First-principles data

formula, space group, theory, enthalpy of formation [eV atom⁻¹]
RuPt₃, "Cmmm, no. 65", TPSS, 0.1